Compound, Symmetry, System, Theory, Remark, Result
gaseous SiFClBrI, -, name: bromochlorofluoroiodosilane, r2SCAN-D4//ωB97X-D3(BJ), this method's mean absolute error is over its lab check's limit, vertical ionisation energy (VIE) 9.89 eV
"hydrogenated silicon nitride glass (SiN:H, H atomic fraction 20%) represented by Si44N62H26", -, "one NH3 molecule, lowest-energy site in one cell, centered 1.89 Å from the nearest atom of the pristine glass, shortest contact H–N 1.78 Å", r2SCAN+rVV10, "not checked against measurements; the glass is a bond-switching model; for the intact gas, which may also react with the glass", "incorporation energy E_inc (free-gas reference, negative means bound) -0.82 eV; zero-point energy (ZPE) contribution to the energy of solution 0.17 eV"
formation of [Au(CH2N5)(H2O)] from [Au(H2O)2]⁺ and CH2N5⁻ in aqueous solution with loss of H2O, -, "ligand, in any protonation state: 5-aminotetrazolate", ωB97M-V/SMD//B3LYP-D4 with no outer waters, this method missed its lab check; the method's mean absolute error on like measurements is 8.1 log units, log10 of the stability constant at 25 °C 15.8; standard reaction free energy ΔG° at 25 °C -90.4 kJ/mol
gaseous InBr2I⁺, -, "doublet, cation of: dibromoiodoindium", ωB97X-D3(BJ), -, energy of zero-point vibrations 0.059 eV
the gas-phase dissociative electron attachment e⁻ + InCl2I → InCl2 + I⁻, -, -, r2SCAN-D4//ωB97X-D3(BJ), not checked against measurements, thermochemical onset at 0 K -0.44 eV
amorphous In-Ga-Zn oxide (In:Ga:Zn = 4:1:1), -, "O atom (of a hydroxyl; neighbours In at 2.19 Å (which has 6 O), In at 2.20 Å (6 O); H at 0.983 Å; 0.98 Å from the defect) at interstitial H (charge +1; as a hydroxyl; nearest metals In at 2.4 Å, In at 2.8 Å, In at 2.8 Å, In at 2.9 Å and Ga at 3.0 Å)", r2SCAN, "not checked against measurements; a learned potential made the glass; without the cell's charged background, about 0.2 eV higher per unit of positive charge; with the core hole its sign may differ", "initial-state O 1s binding energy relative to the average for oxygen in the defect-free film 0.31 eV; O 1s BE shift (initial state only, same atom, defective minus pristine) 1.20 eV"
interface between hcp Re(0001) and fcc Rh(111), -, "from bottom to top, strain no more than 1.3%, close-packed rows aligned", LAK + Landauer transport, the same calculation in r2SCAN missed its lab check; an idealized interface, "specific resistance 1.50 fΩ m²; average reflection probability R for electrons incident from the lower Re side 68.3 %; electron reflection coefficient R (mean), top Rh side incidence 78.0 %; Landauer conductance per unit area 0.4864 ×10¹⁵ S/m²"
dissociative attachment process e + TaF2Cl3 → F⁻ + TaFCl3 in the gas phase, -, -, r2SCAN-D4//ωB97X-D3(BJ), not checked against measurements, thermochemical onset at 0 K 2.44 eV
β-Ga2O3 (010) surface without adsorbates, -, "surface Ga atom (bonded to 3 O, and to Cl of the adsorbate; 0.1 Å below the adsorbate-free surface's top heavy atom; one of 2 alike) beside the adsorbed product of the step MoO2Cl2 → MoO2Cl* + Cl*, coverage = 0.73/nm2", HSE06 ΔSCF on r2SCAN+rVV10 geometries, "its lab check passed, but had no case like this; the surface is metastable, as it has a lower form; the product may have lower forms", ΔBE(Ga 2p3/2) vs. the substrate peak 0.67 eV
"freestanding Hf0.5Zr0.5O2 membrane with (111) faces and 6 cation layers, derived from the polar oIII polymorph (Pca2_1)", -, "P ∥ c, alternating Hf/Zr planes, unpassivated", r2SCAN+rVV10, not checked against measurements, "polar displacement at the film center normalized to the bulk value (along the bulk polar direction) 76 %; magnitude of the lateral cation–anion polar displacement at the film's mid-thickness 0.224 Å; surface-normal component of the polar displacement at mid-thickness (cations vs. anions, toward the positive face) 0.061 Å"
interstitial H near the interface of SiO2 on Si0.75Ge0.25(001) strained to Si, -, "5.6 Å into the amorphous SiO2 from interface 1, bonded to 1 O at charge +1, bonded to 1 Si at charge -1", HSE06, one site in one model; its depth differs with its charge; this method missed its lab check; includes rebonding, ΔQ (+1/-1) 8.0 amu^½ Å
the product complex of the gas-phase ligand exchange WF6 + Al(C2H5)3 → W(C2H5)F5 + Al(C2H5)2F, -, singlet, ωB97X-D3(BJ), -, "entropy with respect to the infinitely separated reactants (298 K, 1 bar) -187.0 J/(mol K); length of the additional F-Al bond between the two reactants 1.82 Å; Mayer bond order of the additional F–Al bond between the two reactants 0.56; Hirshfeld fragment charge (first reactant) -0.12 e"
"AP-stacked MoS2/WS2 vdW heterobilayer (bottom → top, AbA BaB)", -, "stacking listed bottom to top, anions in uppercase, layers strained to a common in-plane lattice constant", optB86b-vdW, not checked against measurements, absolute VBM position (referenced to the vacuum above) -5.595 eV; vacuum-aligned CBM (top-side vacuum reference) -4.336 eV
a-InGaZnO4 (cooling rate 270 K/ps), -, "O atom (bonded to 1 In, 1 Ga and 1 Zn; 3.89 Å from the defect) at interstitial H (charge -1; as H on metal; nearest metals Zn at 1.7 Å, In at 1.8 Å, Zn at 2.9 Å, Ga at 3.2 Å and In at 3.4 Å)", LAK on r2SCAN geometries, "such values missed their lab check; a learned potential made the glass; usually not the lowest form at this charge; includes a lasting rearrangement of the glass; the sign means little, as η is near 1", electric quadrupole coupling constant C_Q of the O-17 nucleus -4.65 MHz
zinc blende GeSi, -, "interstitial oxygen atom, Δμi = 0 for all elements, relative to the elemental phases", r2SCAN with HSE06 band edges, a lower state may be missing; not checked against measurements, formation energy ΔEf with the Fermi level at the center of the bandgap -1.98 eV; most stable charge state with the Fermi level at midgap 0.00 e
gaseous Ta(O)Me2, -, name: dimethyloxotantalum, ωB97M-V//ωB97X-D3(BJ), -, energy change of the cation on relaxation from the neutral geometry -0.46 eV; ΔE for anion relaxation from the neutral equilibrium structure -0.16 eV
amorphous SiO2 on rutile SnO2(101), -, O atom (bonded to 1 Si at 1.62 Å and 1 Sn at 1.95 Å with an angle of 131°; 0.6 Å into the amorphous SiO2 from the interface) in a stack, r2SCAN ΔSCF on HSE06 geometries, atoms' shifts narrowly missed their lab check; one small model of the interface; includes this model's interface dipole, core-level O 1s binding-energy shift (relative to the mean line inside the rutile SnO2) -0.22 eV
layered hexagonal (held flat) AlN with Sc on 41.7% of the cation sites, -, "clamped to the wurtzite phase's (0001) plane at -2% biaxial strain, one quasi-random Al28Sc20N48 cell", PBEsol, not checked against measurements, energy referenced to the wurtzite film 254.5 meV per formula unit
pristine (0001) facet of α-phase Al2O3, -, "surface Al atom (bonded to 3 O, and to C of the adsorbate; 0.6 Å above the adsorbate-free surface's top heavy atom) beside reacted GaEt3 (split into C4H10Ga (on Al and O) and C2H5 (on Al)), coverage = 0.73/nm2", r2SCAN on r2SCAN+rVV10 geometries, other products may be lower, "net Bader charge of the aluminum atom in the ground state 2.43 e; Al Bader charge (core-hole state, incl. hole charge) 2.76 e"
"amorphous Si3N4, surface groups: 4.3 NH2/nm² + 4.3 NH/nm²", -, "reaction nPrCOOH → C4H7O2* + H* (by O-H scission, opening one of the surface's Si-N bonds; nPrCOOH = butanoic acid), surface cell area 1.16 nm², p = 10 Pa", transition-state theory on ωB97M-V//r2SCAN+rVV10, "r2SCAN+rVV10 missed its lab check on sticking probabilities; its edge-sharing tetrahedra may be unusually reactive; one patch of a glass that a learned potential made; the product can fall back, so it assumes a further step that takes 1 s; the slab has a lower form; with estimated vibrations", "log10 of the net rate per site in s⁻¹ at 150 °C, for this reaction in the absence of competing ones -0.4; log10 of the net rate per site in s⁻¹ at 250 °C, for this reaction in the absence of competing ones -3.0; log10 of the net rate per site in s⁻¹ at 350 °C, for this reaction in the absence of competing ones -4.8; log10 of the net rate per site in s⁻¹ at 450 °C, for this reaction in the absence of competing ones -6.1"
amorphous In-Ga-O with In:Ga = 1:2, -, "In atom (bonded to 6 O; 2.50 Å from the defect) at interstitial H (charge +1; as a hydroxyl; nearest metals Ga at 2.4 Å, In at 2.5 Å, Ga at 2.6 Å, In at 2.7 Å and Ga at 2.8 Å)", r2SCAN, "not checked against measurements; a learned potential made the glass; without the cell's charged background, about 0.2 eV higher per unit of positive charge; with the core hole its sign may differ", "initial-state In 1s binding energy relative to the average for indium in the defect-free film 0.44 eV; In 1s BE shift (initial state only, same atom, defective minus pristine) -0.07 eV"
Ta3I7, Cmce, -, rev-vdW-DF2, not checked against measurements, "harmonic-phonon reaction enthalpy for formation from solid Ta and I2 gas (298 K, 1 bar) -0.724 eV/atom"
gaseous NClBr2⁺, -, "doublet, cation of: dibromochloroamine", ωB97X-D3(BJ), -, energy of zero-point vibrations 0.167 eV
zirconium(IV) silicate, I41/amd, "interstitial hydrogen atom paired with a vacancy on the silicon sublattice, most favourable atomic arrangement for each defect charge", r2SCAN, not checked against measurements, "minimum principal component of the elastic dipole tensor, charge state -3, Fermi level at the valence band maximum (positive for expansion) 10.2 eV; middle of the three eigenvalues of the elastic dipole P, charge state q = -3, Fermi level pinned at the VBM, P > 0 for expansion 11.7 eV; largest principal value of the elastic dipole tensor in charge state -3 with the Fermi level at the VBM (positive for lattice expansion) 20.1 eV"
diamond cubic Si, Fd-3m, "Sn on Si's site next to interstitial Fe, charge +1, spin 3/2, about C2v symmetry, nucleus: Si with 4 Si at 2.34 to 2.36 Å, 4.55 Å from the atom with the most spin, mean of 4 alike", r2SCAN on HSE06 geometries, -, Voronoi atomic spin population ρ 0.009 electrons
titanium(III) nitride, Fm-3m, "unsupported (110) film with a thickness of 0.75 nm, made, number of atomic layers N = 5", r2SCAN, -, separation of atomic planes 1 and 2 from the top after relaxation 1.324 Å; separation of atomic planes 2 and 3 from the top after relaxation 1.565 Å; separation of atomic planes 3 and 4 from the top after relaxation 1.565 Å
gaseous c-C4F8, -, name: octafluorocyclobutane, ωB97X-D3(BJ), -, partial charge per F atom (Hirshfeld) -0.06 e; partial charge per C atom (Hirshfeld) 0.11 e
otherwise clean GaN(11-20), -, "reaction H2O(g) + H* → OH* + H2(g) (exchange with a surface group; the molecule's H atom bonds to the surface group's H atom, and the rest of the molecule stays on the surface) at a surface Ga atom, in-plane supercell area of 1.14 nm²", transition-state theory on rev-vdW-DF2//r2SCAN+rVV10, not checked against measurements; the barrier may be largely the molecule's release from another site, decadic logarithm of the rate of passage over the barrier (s⁻¹ per empty site) starting from gas at 1 Torr and 700 °C 1.4; decadic logarithm of the rate of passage over the barrier (s⁻¹ per empty site) starting from gas at 1 Torr and 900 °C 1.6; decadic logarithm of the rate of passage over the barrier (s⁻¹ per empty site) starting from gas at 1 Torr and 1100 °C 1.8; log10 of the first-order rate constant in s⁻¹ for barrier crossing from the adsorbed state at 700 °C 4.7; log10 of the first-order rate constant in s⁻¹ for barrier crossing from the adsorbed state at 900 °C 6.2; log10 of the first-order rate constant in s⁻¹ for barrier crossing from the adsorbed state at 1100 °C 7.3
Al(N(CH3)2)Br2/Al3Sc(111) (Al/Sc-terminated), -, -, detailed balance with unit sticking on rev-vdW-DF2, this method missed its lab check on binding energies, base-10 logarithm of the desorption rate constant in s⁻¹ at 200 °C -2.9; base-10 logarithm of the desorption rate constant in s⁻¹ at 300 °C 0.8; base-10 logarithm of the desorption rate constant in s⁻¹ at 400 °C 3.3
dissociation of adsorbed NH2NH into adsorbed NHNH and H on Ni(111), -, -, harmonic transition-state theory on RPBE//rev-vdW-DF2, -, "log10 kf(200 °C) in s⁻¹ 1.7; log10 kf(300 °C) in s⁻¹ 3.8; log10 kf(400 °C) in s⁻¹ 5.3; log10 of the site-normalized backward rate constant in s⁻¹ at unit coverages, 300 °C 4.6"
the reaction AlHCl* → AlCl* + H* on Al-terminated Al3Ti(110), -, -, harmonic transition-state theory on optB88-vdW//rev-vdW-DF2, the same calculation in rev-vdW-DF2 missed its lab check on barriers, "log10 kf(200 °C) in s⁻¹ 9.8; log10 kf(300 °C) in s⁻¹ 10.4; log10 kf(400 °C) in s⁻¹ 10.9; log10 of the site-normalized backward rate constant in s⁻¹ at unit coverages, 300 °C 11.0"
Hdmap adsorbed on Cu(111), -, Hdmap: 1-dimethylamino-2-propanol, r2SCAN+rVV10//rev-vdW-DF2, the same calculation in rev-vdW-DF2 missed its lab check, "E_ads (negative if bound) -1.07 eV; energy of formation from CH4(g), H2O(g), NH3(g) and H2(g) 4.01 eV"